Computed values

| Crystal | Symmetry | Case | Method | PM-phase bandgap E_g with the frontier bands treated in DMFT [eV] | Effective mass enhancement m*/m_b (DFT+DMFT, frontier-band model) |
|---|---|---|---|---|---|
| KMoO3 | No. 221 | bands: r2scan, kelvin: 600 | r2SCAN+DMFT on the frontier bands at 600 K, paramagnetic | 0.0 | 1.3 |